Simulation summary

* the reaction Ta(CH3)3Cl2* → Ta(CH3)3Cl* + Cl* on Al-terminated Al3Ta(110) precovered with 17.2 H per nm², 1.4 nm² cell: optB88-vdW//rev-vdW-DF2 (remark: the same calculation in rev-vdW-DF2 missed its lab check on clean surfaces' barriers; the barrier may be too high, as the path starts above the reactants' lowest state; the surface itself rearranges; the layer rearranges into a higher form than its reference, and a lower one may exist; the search may have missed a lower arrangement of the layer; may include a further rebuilding of the surface; any barrier to entering the layer is left out) transition-state energy relative to the gas-phase reactant 0.03 eV
* wurtzite aluminium nitride, Hf–Si complex (Hf(Al)–Si(Al)), charge +1, spin 1/2, about C1 symmetry, nucleus: Al with 4 N at 1.87 to 1.95 Å, 3.26 Å from the atom with the most spin: DD-PBE0 on HSE06 geometries (remark: sensitive to the k-mesh) ²⁷Al CQ 4.20 MHz, net spin within the atom's Voronoi cell 0.010 electrons
* Bi-doped ZnO (P63mc, 6.25% of Zn sites substituted, 2.6×10²¹ cm⁻³), periodic dopants in the neutral charge state, lattice vectors of the r2SCAN-relaxed undoped host, spin-orbit effects omitted: HSE06 on r2SCAN geometries (remark: not checked against measurements) mean energy of the Bi p level in the conduction band relative to the VBM 5.17 eV, bottom of the Bi p level in the conduction band (above the valence band edge) 4.84 eV, maximum energy of the Bi p level in the conduction band, relative to the valence band maximum 5.80 eV, filling of the Bi p level in the conduction band 0.0 %, share on Bi of the Bi p level in the conduction band 38 %
* cubic indium sesquioxide, N dopant on an O site (N(O)), total spin moment of 0 μB in the +1 charge state and 1 μB in the 0 charge state: DD-r2SCAN (remark: one charge is never the lowest (negative U); a lower electronic state was found; one vibration describes it poorly; such values missed their lab check) Huang–Rhys factor in charge state +1, starting from the geometry of charge state 0 34, effective phonon energy ħΩ in charge state +1, along the +1/0 configuration coordinate 58 meV, effective phonon energy ħΩ in charge state 0, along the +1/0 configuration coordinate 38 meV
* adsorbed SiF3I on ZrSi2(021) (axes c < a < b) with Si termination: r2SCAN+rVV10//rev-vdW-DF2 (remark: the same calculation in rev-vdW-DF2 missed its lab check on binding energies) harmonic ΔG_ads at 200 °C, 10 Pa 0.83 eV, harmonic ΔG_ads at 300 °C, 10 Pa 1.07 eV, harmonic ΔG_ads at 400 °C, 10 Pa 1.31 eV
* (2×1)-reconstructed Ge(100) surface with each dimer atom capped by a single H, etch step (*Ge)2(*GeH)Ge(OCH3) + H2O(g) → (*Ge)2Ge(OCH3)(OH) + *GeH2 (H2O breaking the Ge-Ge dimer bond), 1.28 nm² supercell: HSE06-D3(BJ)//r2SCAN+rVV10 (remark: r2SCAN+rVV10 missed its lab check on barriers) activation barrier relative to the adsorbed reactants 1.33 eV, ΔE‡ measured from the separated reactants 0.95 eV, ΔE‡_rev 1.02 eV
* osmium monosilicide [Pm-3m], freestanding 2.91 nm thick membrane with (110) surface orientation, made, 14-layer slab at 300 K, current in the [1-10] direction: r²SCAN (remark: not checked against measurements) conductance per unit width in the ballistic limit (Fermi energy shifted by -0.2 eV) 17.3 G₀/nm, conductance per unit width in the ballistic limit (Fermi energy shifted by -0.1 eV) 15.9 G₀/nm, conductance per unit width in the ballistic limit (Fermi energy shifted by +0.1 eV) 13.7 G₀/nm, conductance per unit width in the ballistic limit (Fermi energy shifted by +0.2 eV) 13.1 G₀/nm
* hydroxylated α-Al2O3(0001), with 15.3 bridging OH per nm², reaction O-H* + Sb(NMe2)3 → O-Sb(NMe2)2* + HNMe2 (first ligand exchange), 1.37 nm² cell: r2SCAN+rVV10 (remark: this method missed its lab check on barriers; includes a rearrangement after desorption) energetic span of the reaction path, desorption included (largest rise from any state to a later one) 0.73 eV
* dipalladium silicide [P-62m], Mo dopant on a Pd site (Mo(Pd)), most stable of the symmetry-inequivalent sites: r²SCAN (remark: not checked against measurements) Mo impurity formation energy, referenced to bulk Mo and bulk Pd 1.74 eV
* nitrogen-doped polar orthorhombic HfO2 (space group Pca2_1), N on 3.12% of anion sites, compensating V_O on 1.56% of O sites, (111)-oriented film under -2% in-plane biaxial strain, Hf32O61N2 cell, homogeneous switching through the tetragonal structure: r2SCAN+rVV10 (remark: the tetragonal structure is distorted) mean anion displacement relative to the cations 0.550 angstrom, effective charge of an anion over its travel -1.97 e
* amorphous 2:1:3 indium-gallium-zinc oxide, Zn atom (bonded to 4 O; 3.03 Å from the defect) at an O vacancy holding two H (charge 0; as two H on metals; the missing O was bonded to 3 In and 1 Zn; nearest metals In at 2.0 Å, In at 2.1 Å, Zn at 2.5 Å, In at 2.6 Å and Zn at 3.2 Å): HSE06 on r2SCAN geometries (remark: such values missed their lab check; a learned potential made the glass) ⁶⁷Zn quadrupole coupling C_Q (eQV_zz/h) -25.5 MHz
* SiH4* + Br* → SiH3* + HBr* on Mo3Si(110) (Si termination, precovered with 7.4 Br per nm²), 1.35 nm² surface supercell: r2SCAN+rVV10//rev-vdW-DF2 (remark: the same calculation in rev-vdW-DF2 missed its lab check on clean surfaces' barriers; the layer rearranges into a higher form than its reference, and a lower one may exist; an adsorbed state may be short-lived; the barrier may be too high, as the path starts above the reactants' lowest state; only an estimate, as no saddle converged) activation barrier for the back reaction starting from separately adsorbed products 3.11 eV
* amorphous In-Ga-Zn oxide (In:Ga:Zn = 3:1:1), O atom (bonded to 2 In and 1 Ga; 3.44 Å from the defect) at interstitial H (charge +1; as a hydroxyl; nearest metals Zn at 2.4 Å, In at 2.6 Å, In at 2.7 Å, In at 2.8 Å and In at 3.4 Å): r²SCAN (remark: such values missed their lab check; a learned potential made the glass) nuclear quadrupole coupling constant C_Q of ¹⁷O 4.59 MHz, asymmetry parameter of the nuclear quadrupole interaction 0.60
* BHF2 on the (100) surface of rhodium: r2SCAN+rVV10//rev-vdW-DF2 (remark: the same calculation in rev-vdW-DF2 missed its lab check on binding energies; some starts fell apart, so it may be short-lived) harmonic ΔG_ads at 200 °C, 10 Pa 0.86 eV, harmonic ΔG_ads at 300 °C, 10 Pa 1.06 eV, harmonic ΔG_ads at 400 °C, 10 Pa 1.25 eV
* a-In-Zn-O (cation ratio In:Zn = 1:2), O atom (neighbours Zn at 2.02 Å (which has 5 O), Zn at 2.13 Å (5 O), In at 2.17 Å (5 O), In at 2.19 Å (5 O); 2.45 Å from the defect) at an O vacancy (charge 0; the missing O was bonded to 2 In and 3 Zn; nearest metals Zn at 2.0 Å, In at 2.0 Å, Zn at 2.1 Å, In at 2.2 Å and Zn at 2.5 Å), 1 eV broadening applied, energy calibrant: measured ZnO peak: LAK with a full core hole on r2SCAN geometries (remark: not checked against measurements; a learned potential made the glass; it may ionize in a larger cell) O K-edge absorption intensity at the top of peak 1 of 2 (as a cross section) 1.00 Mb, σ_abs at O K-edge peak 2 of 2 0.69 Mb
* surface reaction O2(ads) → 2 O(ads) on O-precovered tetragonal WSi2(112) (Si termination, 12.9 O/nm²), 1.24 nm² surface supercell: harmonic transition-state theory on RPBE//rev-vdW-DF2 (remark: the surface itself rearranges; the layer rearranges into a higher form than its reference, and a lower one may exist; may include a further rebuilding of the surface) log10 of the reverse rate constant in s⁻¹ at 300 °C, per site at unit coverages -26.5
* the reaction IrCp(CO)2* → Ir(cyclo[CCHCHCHCH])(CO)2* + H* on Ir(211) precovered with 7.7 O per nm², 1.82 nm² cell: harmonic transition-state theory on optB88-vdW//rev-vdW-DF2 (remark: the same calculation in rev-vdW-DF2 missed its lab check on clean surfaces' barriers; may be too fast, as any rise to the separated fragments isn't counted; further bonds break past the saddle) log10 of the reactive uptake coefficient at 300 °C, excluding site blocking by the layer 0.0
* an As vacancy with added H near the interface of Al2O3 on cation-terminated In0.5Ga0.5As(001), 7.9 Å into the In0.5Ga0.5As from interface 1, the upper cation-terminated (001) face of In0.5Ga0.5As against Al2O3: r²SCAN (remark: one site in one model; one charge is only metastable; the same calculation in HSE06 missed its lab check) +2/0 trap level above the In0.5Ga0.5As valence band edge -0.10 eV, +1/0 trap level above the In0.5Ga0.5As valence band edge -0.35 eV
* Ru(CH2CHCH2)2(cod) adsorbed on Ru(0001) precovered with 7.5 CO per nm², 1.59 nm² cell, cod: 1,5-cyclooctadiene: optB88-vdW//rev-vdW-DF2 (remark: the same calculation in rev-vdW-DF2 missed its lab check on clean surfaces) adsorption energy E_ads (negative = bound) -1.72 eV
* α-quartz silicon(IV) oxide, C–vacancy complex (C(O)–V(O)), total spin moment of 1 μB in the +1 charge state and 2 μB in the 0 charge state: DD-r2SCAN (remark: the spin is unsure; a lower electronic state was found; such values missed their lab check) vertical luminescence energy for conduction-band electron capture, initial defect charge +1 2.16 eV, vertical photoionization energy for electron emission from charge state 0 7.59 eV, vertical emission energy for radiative capture of a hole by the defect in charge state 0 2.99 eV, vertical photoionization energy for hole emission from charge state +1 8.42 eV
* TiN(100), initially bare, with N swapped for 3 F at 1.4 nm⁻², recoil ejection of Ti from the surface, θ = 0° kick along the outward normal to Ti, 9.235 eV, anchored by 4 Ti-N and 1 Ti-F bonds, 2.04 Å below the highest atom, 0.71 nm² cell, 0 K, single trajectory: r2SCAN molecular dynamics m(Ti) within the atomic spheres at t = 8.86 fs 0.00 μB, m(Ti) within the atomic spheres at t = 18.52 fs 1.29 μB, m(Ti) within the atomic spheres at t = 27.3 fs 1.63 μB, m(Ti) within the atomic spheres at t = 39.45 fs 1.97 μB, m(Ti) within the atomic spheres at t = 54.19 fs 2.18 μB, m(Ti) within the atomic spheres at t = 68.17 fs 2.31 μB
* iridium monosilicide [Pnma], iron impurity atoms dissolved, Δμi ≤ 0 and vacancy E_f ≥ 0 as the only bounds on the rich limits, no limits from other compounds: optB86b-vdW on r2SCAN geometries (remark: not checked against measurements) equilibrium Ea for interstitial diffusion from the ground-state site, Ir-rich 2.59 eV, equilibrium Ea for interstitial diffusion from the ground-state site, Si-rich 3.89 eV
* breaking of the Ge-O bond in a cluster model of GeO2, Ge(OH)3-OGe(OH)3, on reaction with HF in the aqueous phase, explicit solvation by 2 further H2O, 1 mol dm⁻³ etchant, by an associative mechanism: ωB97M-V/C-PCM//B3LYP-D4 (remark: this method missed its lab check; the vibrations don't confirm a saddle) Gibbs free energy of TS3 (Ge-O bond cleavage) relative to the separated reactants at 25 °C 19.0 kJ mol⁻¹
* isolated slab with 6 metal-atom layers built from bulk ferroelectric Pca21 HfO2 in the (100) orientation, c-polar, 1×2 surface cell (51 Å²), clean faces, 1 Nb_Hf + 1 N_O, both at the second cation layer: one-shot HSE06 on r2SCAN+rVV10 orbitals and geometries (remark: the same calculation in r2SCAN+rVV10 missed its lab check; the doped film is only metastable; the doped film is only metastable with the dopants in the middle) segregation energy from the film center, negative if favorable -0.183 eV per Nb
* titanium carbosilicide [P63/mmc], Fe diffusion via vacancies, on the Si sublattice, in a pair with one Si vacancy: RPBE on r2SCAN geometries (remark: not checked against measurements; a lower path may be missing; activation energies built on it missed their lab check) migration energy in the (001) plane 0.81 eV, E_saddle,max (solute hops) − E_min (solute–vacancy pair) 0.59 eV
* 4H-SiC (P63mc) with Mg on 2.78% of the C sites (1.3×10²¹ cm⁻³), periodic array of neutral dopants, site beside 4 Si (quasi-cubic), at the undoped r2SCAN lattice, site symmetry 1, no spin-orbit coupling: r²SCAN (remark: not checked against measurements; another form is close in energy, and other methods may prefer it) theoretical band centre of the second-lowest impurity band in the band gap above the VBM 1.84 eV, theoretical lower edge of the second-lowest in-gap impurity band relative to the valence band maximum 1.70 eV, theoretical upper edge of the second-lowest in-gap impurity band relative to the VBM 1.99 eV, occupation of the second in-gap impurity band counted up from the lowest 100 %, share on Mg of the second-lowest impurity band in the gap 3 %, fraction on the neighbours of Mg of the second-lowest impurity band in the gap 34 %
* reaction Cu(P(CH3)3)(acac)* → Cu(P(CH3)3)* + acac* on Al-terminated θ-CuAl2(001) precovered with 5.5 CH3 per nm², 1.83 nm² cell, acac: acetylacetonate: harmonic transition-state theory on optB88-vdW//rev-vdW-DF2 (remark: the same calculation in rev-vdW-DF2 missed its lab check on clean surfaces' barriers; the surface itself rearranges; the layer rearranges into a higher form than its reference, and a lower one may exist; only an estimate, as no saddle converged; may be too fast, as any rise to the separated fragments isn't counted) log10 of the reactive uptake coefficient at 300 °C, excluding site blocking by the layer 0.0
* amorphous In-Ga oxide (In:Ga = 3:1), O atom (bonded to 3 In and 1 Ga at 1.90 to 2.39 Å), defect-free, quenched sample 8: LAK on r2SCAN geometries (remark: such values missed their lab check; a learned potential made the glass) nuclear quadrupole coupling constant C_Q of ¹⁷O 2.27 MHz
* aqueous [In(C2H8N2)3]³⁺, octahedral, singlet, ligand bound by 6 amine N; ligand, in any protonation state: ethylenediamine: ωB97M-V/SMD//B3LYP-D4 with no outer waters In–N(amine) Wiberg bond index 0.36
* cuprite (dicopper oxide), N–Zn complex (N(O)–Zn(Cu)), charge 0, C3v symmetry, local vibrational mode: the 2nd highest of 2, 2-fold degenerate: r²SCAN proportion of the vibrational mode's kinetic energy localised on the nitrogen of the defect 0.77, kinetic energy fraction of the mode localized on the larger contributor of the 2 Cu neighbors at 1.82 Å from the defect N 0.06, kinetic energy fraction of the mode localized on a Cu neighbor at 1.81 Å from the defect N 0.06, lower of the kinetic energy distribution (KED) fractions for the 2 copper atoms 1.82 Å from the defect's nitrogen 0.06
* vanadium(III) nitride [P-6m2], Li interstitial migration: r²SCAN (remark: a structure wasn't relaxed in its final electronic state) q_Bader(Li) at the transition state 0.80 e, transition-state lithium magnetic moment 0.06 μB, transition-state relaxation volume 8.5 Å³, shortest Li-V interatomic distance at the saddle point 1.85 angstrom, shortest Li-N interatomic distance at the saddle point 2.02 angstrom
* amorphous Ga-Zn oxide (Ga:Zn = 2:1), Ga atom (with a share of the trapped electrons; neighbours O at 1.91, 1.91, 2.04 and 2.28 Å; nearest metal Ga at 2.46 Å; 4.2 Å from the defect) at interstitial H (charge -1; as a hydroxyl; nearest metals Zn at 2.4 Å, Ga at 2.4 Å, Ga at 2.4 Å, Zn at 2.5 Å and Ga at 2.6 Å): r²SCAN (remark: not checked against measurements; a learned potential made the glass; metals trap two of the electrons; includes a lasting rearrangement of the glass; without the cell's charged background, about 0.2 eV higher per unit of positive charge; with the core hole its sign may differ) initial-state contribution to the Ga 1s binding energy shift from the average over Ga atoms in the defect-free film -0.13 eV, initial-state gallium 1s core-electron binding energy minus that of the same atom without the defect 0.17 eV